{"formula": "NTiZr", "sg": "Pmmn, No. 59", "xc": "r2SCAN", "spectral width of the hyperbolic regime [eV]": 0.00, "average imaginary part of the interband relative permittivity (800–2500 nm)": 25}
{"formula": "InPo₂Tl", "sg": "I4/mcm, No. 140", "xc": "r2SCAN+rVV10", "energy separation ΔE to the next valence band [eV]": 0.37}